DFT results

We ran DFT-r2SCAN on a free-standing [110] NW (diameter 0.49 nm) of copper dialuminide (CuAl₂) in I4/mcm (11 atoms per unit cell, composition Al₇Cu₄) (remark: this method missed its lab check on elements' work functions; partly reconstructed from the ideal cut) and found that its work function Φ is 4.11 eV.
We ran r2SCAN + Boltzmann transport with a constant mean free path on Pd₅Al₃ in Pbam (structure optimized with r2SCAN, axes chosen so that b > a > c) (remark: this method missed its lab check; a component's sign depends on the scattering that is assumed) and found that its ordinary Hall coefficient for B ∥ a and ωcτ ≪ 1 at 295 K (RH < 0 for electrons) is -2.24 ×10⁻¹⁰ m³/C, its normal Hall coefficient at 295 K (low field along b, negative for n-type conduction) is -5.90 ×10⁻¹⁰ m³/C, its 295 K low-field ordinary Hall coefficient (B along c, electrons negative, holes positive) is -4.31 ×10⁻¹⁰ m³/C and its direction-averaged ordinary low-field Hall coefficient RH at 295 K (negative for electrons) is -4.15 ×10⁻¹⁰ m³/C.
When TaN in P-6m2 (WC-type structure, in hydrostatic tension) is calculated with RPBE (remark: not checked against measurements; in r2SCAN an instability sets in before the peak), the first-peak true stress of the perfect crystal under hydrostatic tensile loading is 52.4 GPa and the nominal mean linear strain at the stress peak is 16 %.
We ran DFT (LDA) on thulium-doped Hf₀.₅Zr₀.₅O₂ in the polar Pca2_1 phase, Tm on 18.8% of cation sites with compensating V_O on 4.69% of O sites (unstressed, disorder represented by a single Hf₁₃Zr₁₃Tm₆O₆₁ quasirandom cell) (remark: not checked against measurements; the polar phase is strongly distorted) and found that its average high-frequency dielectric constant ε∞ is 5.08.
When the ligand transfer F* + BCl3 → Cl* + BFCl2, which hands Cl to the added Al atom (originally bonded to 5 F; already with 2 Cl in place of as many F) on α-AlF₃(011̄2) with one extra AlF₃ formula unit (1.92 nm² slab cell) is calculated with ωB97M-V//r2SCAN+rVV10 (remark: r2SCAN+rVV10 missed its lab check on barriers; a higher saddle may lie on the way; other bonds change too; the barrier may be largely the molecule's release from another site), the reverse activation energy from the adsorbed products is 0.47 eV.
We ran DFT-r2SCAN on an In atom (bonded to 6 O; 3.99 Å from the defect) at an O vacancy holding two H (charge 0; as two H on metals; the missing O was bonded to 3 In and 1 Zn; nearest metals In at 2.1 Å, In at 2.3 Å, Zn at 2.3 Å, In at 2.4 Å and Zn at 2.9 Å) in amorphous InGaZnO4 (remark: such values missed their lab check, which had only other elements; a learned potential made the glass; includes a lasting rearrangement of the glass) and found that its indium-115 quadrupolar coupling C_Q is -194 MHz and its η (EFG) is 0.73.
We ran scalar-relativistic r2SCAN on an isolated pair of neutral Fe and Lu atoms (lowest electronic state found) and found that its E(next) − E(lowest) for the electron configurations found at R = 0.7 Å is 0.69 eV, its E(next) − E(lowest) for the electron configurations found at R = 0.8 Å is 0.95 eV, its E(next) − E(lowest) for the electron configurations found at R = 1.5 Å is 0.76 eV, its E(next) − E(lowest) for the electron configurations found at R = 1.6 Å is 0.05 eV, its E(next) − E(lowest) for the electron configurations found at R = 1.8 Å is 0.73 eV and its E(next) − E(lowest) for the electron configurations found at R = 2 Å is 0.22 eV.
When an O atom (neighbours Ga at 1.83 Å (which has 4 O), Ga at 1.87 Å (3 O), Zn at 2.07 Å (5 O); 3.2 Å from the defect) at an O vacancy (charge +1; the missing O was bonded to 2 Ga and 2 Zn; nearest metals Zn at 1.7 Å, Ga at 1.8 Å, Ga at 2.2 Å, Zn at 2.9 Å and Ga at 3.6 Å) in amorphous oxide of Ga and Zn in the atomic ratio 1:2 is calculated with LAK on r2SCAN geometries (remark: not checked against measurements; a learned potential made the glass; this form is never the stable one in HSE06), the isotropic ¹⁷O hyperfine constant a_iso is -41.9 MHz, the smallest-magnitude principal value of the ¹⁷O hyperfine tensor is -29.4 MHz, the principal value of A(¹⁷O) with the second-largest magnitude is -29.7 MHz and the largest-magnitude ¹⁷O A-tensor principal component is -66.6 MHz.